Simulation summary

We ran ωB97M-V//ωB97X-D3(BJ) on gaseous Ti(NMe2)2(OH) (name: bis(dimethylamido)(hydroxo)titanium) (remark: a ground state's spin is unsure; spin-contaminated) and found that its excess-electron MO fraction outside the free atoms' occupied AO shells (optimized anion) is 4 %.